According to scalar-relativistic ωB97M-V, a two-atom system of uncharged Sn and Os in free space (lowest-energy electronic solution found, vs. two non-interacting atoms) (remark: not checked against measurements; lacks spin-orbit coupling, which matters here) has an interaction energy ΔE_int at 1.8 Å of 7.011 eV, an interaction energy ΔE_int at 2 Å of 0.428 eV and an interaction energy ΔE_int at 2.2 Å of -2.009 eV.
At the scalar-relativistic MP2 level, an isolated pair of neutral Ar and V atoms (lowest electronic state found, relative to the separate atoms) (remark: not checked against measurements) shows an interaction energy ΔE_int at 0.2 Å of 7988.6 eV, an interaction energy ΔE_int at 0.25 Å of 5100.0 eV, an interaction energy ΔE_int at 0.3 Å of 3350.2 eV, an interaction energy ΔE_int at 0.35 Å of 2290.9 eV, an interaction energy ΔE_int at 0.4 Å of 1616.2 eV and an interaction energy ΔE_int at 0.45 Å of 1169.5 eV.
At the scalar-relativistic MP2 level, a two-atom system of uncharged Br and Lu in free space (lowest-energy electronic solution found, vs. two non-interacting atoms) (remark: not checked against measurements) shows an interaction energy ΔE_int at 1.3 Å of 55.31 eV, an interaction energy ΔE_int at 1.4 Å of 35.53 eV, an interaction energy ΔE_int at 1.5 Å of 22.28 eV, an interaction energy ΔE_int at 1.6 Å of 13.25 eV, an interaction energy ΔE_int at 1.8 Å of 2.699 eV and an interaction energy ΔE_int at 2 Å of -2.287 eV.
At the scalar-relativistic PBE0 level, an isolated pair of neutral Zn and Rh atoms (lowest electronic state found, relative to the separate atoms) (remark: not checked against measurements) shows an interaction energy ΔE_int at 1.3 Å of 35.12 eV, an interaction energy ΔE_int at 1.4 Å of 21.96 eV, an interaction energy ΔE_int at 1.5 Å of 13.58 eV, an interaction energy ΔE_int at 1.6 Å of 8.201 eV, an interaction energy ΔE_int at 1.8 Å of 2.293 eV and an interaction energy ΔE_int at 2 Å of -0.098 eV.